Calculated properties

According to r²SCAN+rVV10, a C atom (bonded to 3 H and C; one of 2 alike) of intact adsorbed iPrOH on amine-functionalized monoclinic HfO2(001) bearing 3.8 bridging NH2 and 3.8 bridging OH groups per square nanometer (coverage 0.95 per nm²) (remark: the surface is metastable, as it has a lower form) has a bond length d(C-H) of 1.09 Å, a bond distance R(C–C) of 1.52 Å and a height relative to the topmost heavy atom of the surface before adsorption of 2.9 Å.
At the DFT (PBEsol) level, Pt_i migration in alpha-quartz germanium(IV) oxide (path: the lowest for long-range travel along one line, charge 0) (remark: not checked against measurements) shows a diffusion energy barrier of 0.72 eV.
At the PBEsol ΔSCF on r²SCAN+rVV10 geometries level, a surface O atom (bonded to H and Si, and to Hf of the adsorbate; donating an H bond to O; level with the adsorbate-free surface's top heavy atom) beside intact adsorbed HfCl4 on α-quartz SiO2(10-10) with 7.6 vicinal ≡Si-OH per nm² (coverage 0.76 per nm²) (remark: its lab check passed, but had no case like this) shows an E_B(O 1s) (adsorbate-free surface E_vac = 0, calibrated to one experimental line) of 538.70 eV and an O 1s relative binding energy (substrate line set to zero) of 0.62 eV.
According to ωB97X-D3(BJ), the gas-phase ligand exchange Pt(CH3)3Cp + Zn(C2H5)2 → Pt(C2H5)(CH3)2Cp + Zn(C2H5)(CH3) has a relative entropy ΔS of the singlet TS in step 2 of 2 at 298 K and 1 bar (separated reactants as zero) of -223.2 J/(mol K) and a ZPE(TS) − ΣZPE(separated reactants) for step 2 of 2 on the singlet path of 2.8 kJ mol⁻¹.
According to r²SCAN+rVV10//rev-vdW-DF2, the reaction Ru(cymene)(tmm)(g) + 14 HCHO(g) → Ru(s) + 7 C2H2(g) + 14 CO(g) + 17 H2(g) (cymene: p-cymene, tmm: trimethylenemethane) (remark: this method missed its lab check, putting depositions too far uphill) has an electronic contribution to the reaction energy of 24.74 eV, a Gibbs free energy change at 200 °C for gaseous reactants and products each at 1 bar of 6.04 eV, a Gibbs free energy change at 300 °C for gaseous reactants and products each at 1 bar of 2.91 eV and a Gibbs free energy change at 400 °C for gaseous reactants and products each at 1 bar of -0.26 eV.
At the HSE06-D3(BJ)//r²SCAN+rVV10 level, the etch step (*Br)2(*O)2(*OH)3YBr → the surface without it + YBr3(g) (YBr3 leaving; once the site has reacted with 3 HBr) on bare bixbyite Y2O3(111) (1.94 nm² cell) (remark: not checked against measurements) shows a reaction energy including product desorption of 6.20 eV.
According to TASK on r²SCAN+rVV10 geometries, a polar Pca2_1 Hf0.5Zr0.5O2(001) slab between the O faces of two RuO2(100) electrodes shorted together (8 cation planes thick, ordered alloy, rutile RuO2 strained to fit the film, abrupt single-domain model, polarization counted from cubic fluorite, with 1/2 O removed and 1/2 F added for each outermost cation at its top interface, polarized toward the top interface) (remark: the same calculation in HSE06 missed its lab check; an electrode reconstructed) has an n-type Schottky barrier with polarisation pointing away from the interface of 4.17 eV, an E_C − E_F at the interface that the polarisation points towards of 2.62 eV, a hole Schottky barrier height with polarization pointing away from the interface of 1.16 eV and a hole barrier Φ_h at the interface with positive bound polarization charge of 2.71 eV.
According to HSE06-D3(BJ)//r²SCAN+rVV10 with a CCSD(T) cluster correction, the etch step (*N)2(*NH)SiCl + HF(g) + H2O(g) → (*N)2SiClF···*NH2 + H2O(g) (HF adding across the Si-N back bond (to *NH), with H2O as the proton's relay) on β-Si3N4(0001) slab capped with 6.0 NH2/nm² and 6.0 NH/nm² (1.50 nm² cell) (remark: not checked against measurements) has a combined adsorption energy E_ads of both molecules in the pre-reaction complex (negative if favourable) of -1.31 eV and a reaction energy before product desorption (relative to isolated reactants) of 0.25 eV.
At the r²SCAN+rVV10 level, one CH4 molecule on free-standing graphene with a single-ring six-atom vacancy cluster edged by 6 C-H groups (one H per rim carbon) (at the transition state for passing through) shows a pore widening, taken as the average in-plane shift of the nearest atoms away from the guest of 0.15 Å.
According to r²SCAN with HSE06 band edges, Re_Al in YAl3N4 (Cm, monoclinic) (an ordered alloy, on the 2a site with 4 N neighbours at a mean 1.96 Å) (remark: a charge may not be stable; such peaks were too low in GaN) has a photoluminescence peak energy for radiative recombination of a valence-band hole with the defect in charge state +1 of 1.19 eV.
At the RPBE//r²SCAN+rVV10 level, the reaction Cd* + F* + SiI4(g) → CdI* + SiFI3(g) at a top Cd atom (originally bonded to 7 F) on (111) facet of CdF2 (1.50 nm² cell) (remark: not checked against measurements) shows a ΔE_uptake of the ligand of -1.33 eV.
At the r²SCAN+rVV10 level, the Ir(111)/Pca2_1-Hf0.5Zr0.5O2(111)/Ir(111) junction in short circuit (6 cation planes thick, ordered alloy, fcc Ir strained to fit the film, abrupt single-domain model, polarization counted from cubic fluorite, with 1/2 O removed for each outermost cation at its top interface, polarized toward the top interface) (remark: not checked against measurements; includes any change in the interface's reconstruction) shows an uncorrected reaction energy for oxygen loss from the stoichiometric interface, referred to O2 at 0 K of 3.21 eV per O removed.
According to r²SCAN + T-matrix, Ta_Al in zinc blende aluminum monophosphide (F-43m, cubic) (charge +2) (remark: not checked against measurements; the defect's scattering is probably a little low; a charged defect's resonance can depend on the cell's size) has a frequency of the lowest phonon-scattering resonance, sharp or broad, determined from scattering phase shifts of 2.3 THz.
According to RPBE//r²SCAN+rVV10, the reaction Co(C5H5)(CO)* → Co(C5H5)* + CO* (further dissociation; following CoCp(CO)2 → Co(C5H5)(CO)* + CO*; the grafted Co is bonded to three Al of the surface) on clean aluminum (111) surface (1.10 nm² cell) (remark: not checked against measurements) has an energy change of the reaction of 0.41 eV and a reaction energy to the product at the most stable site found of 0.37 eV.
According to LAK on r²SCAN geometries, an O atom (bonded to 2 In and 2 Zn at 1.99 to 2.17 Å) in a-InZnO (In:Zn = 2:1) (defect-free, quenched sample 6) (remark: such values missed their lab check; a learned potential made the glass) has a ¹⁷O QCC (C_Q) of -2.08 MHz.
According to LAK ΔSCF on r²SCAN geometries, an O atom (bonded to 2 Zr at 1.99 to 2.18 Å and 1 La at 2.19 Å; bonded to the added La; 2.6 Å into the monoclinic ZrO2(010) from the electrode's outer plane) at La on Ti's site (0.6 Å outside the electrode's outer plane) in a stack of stack of ZrO2 (monoclinic, (010) orientation) between TiN(001) electrodes with its oxygen content raised by 5.5 atoms/nm² (remark: atoms' shifts narrowly missed their lab check; one small model of the interface; the shift's zero is unsure by a few tenths of an eV) has a BE(O 1s) − mean BE(O 1s in defect-free monoclinic ZrO2(010), 3–5.5 Å from the metal) of -0.68 eV.
At the rev-vdW-DF2 level, OH adsorbed on Mo(110) already carrying 6.2 I adatoms per square nanometre (1.12 nm² cell) shows a net Bader charge of the adsorbate of -0.63 e, a ΔΦ_ads of -0.13 eV and a top harmonic vibrational frequency of the adsorbed species of 3581 cm-1.
According to rev-vdW-DF2, Rh(100) with adsorbed COH has a shortest adsorbate-to-substrate C–Rh bond distance of 2.11 Å, an intra-adsorbate C–O bond length of 1.36 Å and an intra-adsorbate O–H bond length of 0.98 Å.
At the HSE06-D3(BJ)//r²SCAN+rVV10 level, the reaction O-H* + O-Ti(OH)3* → (O)2Ti(OH)2* + H2O (condensation; following O-H* + TiCl4 → O-TiCl3* + HCl and then O-TiCl3* + H2O → O-TiCl2(OH)* + HCl and then O-TiCl2(OH)* + H2O → O-TiCl(OH)2* + HCl and then O-TiCl(OH)2* + H2O → O-Ti(OH)3* + HCl; the grafted Ti is bonded to one O and two OH of the surface) on hydroxylated α-Al2O3(0001) (15.3 bridging OH nm⁻²) (1.37 nm² cell) (remark: not checked against measurements) shows a reaction energy to the separated products of 0.91 eV, a ΔE (reaction, separated products, best site found) of 0.71 eV, a ΔE_rxn to the adsorbed products, prior to product desorption of 0.16 eV and a gaseous product desorption energy of 0.75 eV.
According to HSE06 hybrid DFT, Mg migration by the vacancy mechanism in BN (F-43m) (path: the lowest for long-range travel, on B's site, paired with a vacancy of B, charge -4) (remark: the pair may not be bound; not checked against measurements) has a lowest principal value of the migration dipole tensor, P_saddle − ⟨P_ground⟩ with the ground state averaged over its orientations (positive when it dilates the lattice) of -10.6 eV, an intermediate principal component of the activation elastic dipole, saddle point minus orientation-averaged ground state (positive if it expands the crystal) of -3.2 eV and a ΔP_max, largest principal elastic dipole of the transition state after subtracting the orientation-averaged ground-state dipole (positive for dilatation of the crystal) of 17.6 eV.
At the harmonic transition-state theory on optB88-vdW//rev-vdW-DF2 level, PtI_ads → Pt_ads + I_ads on the (111) surface of platinum (remark: the same calculation in rev-vdW-DF2 missed its lab check on barriers) shows a log10(k_f/s⁻¹) at 200 °C of 7.9, a log10(k_f/s⁻¹) at 300 °C of 8.7, a log10(k_f/s⁻¹) at 400 °C of 9.2 and a lg(k_rev/s⁻¹) at 300 °C, site-normalised, unit coverages of 10.3.
According to ωB97M-V/SMD//B3LYP-D4, Si–Si bond breaking by HF attack on SiH2(SiH3)-SiH3 in water (cluster model for Si) (6 further explicit waters, etchant at 1 mol/L, associative path) (remark: this method missed its lab check) has a G(reactant complex) − G(separated reactants) at 25 °C of 29.8 kJ mol⁻¹, a Gibbs activation energy ΔG‡ of TS1 measured from the separate reactants (2 H transfers with formation of the Si-F bond, 25 °C) of 84.7 kJ mol⁻¹, a ΔG(separated reactants → intermediate adduct) at 25 °C of 74.5 kJ mol⁻¹, a ΔG(separated reactants → TS2) at 25 °C (H transfer with Si–Si bond breaking) of 104.3 kJ mol⁻¹ and a G_rel of the product complex (25 °C, reference: infinitely separated reactants) of -51.5 kJ mol⁻¹.
According to r²SCAN on HSE06 geometries, the Y_Zr-Al_Si complex in zircon (ZrSiO4) (charge -1, spin 1/2, about Cs symmetry) has a total spin-up minus spin-down population of the Al atoms of -0.01 electrons, a total spin-up minus spin-down population of the O atoms of 1.03 electrons, a total spin-up minus spin-down population of the Si atoms of 0.00 electrons, a total spin-up minus spin-down population of the Y atoms of -0.01 electrons and a total spin-up minus spin-down population of the Zr atoms of -0.02 electrons.
At the r²SCAN with semicore states level, an O atom (bonded to 1 In and 3 Zn at 1.95 to 2.24 Å) in amorphous In-Ga-Zn-O (In:Ga:Zn = 2:1:3) (defect-free, quenched sample 7) (remark: such values missed their lab check; a learned potential made the glass) shows a ¹⁷O QCC (C_Q) of -1.98 MHz.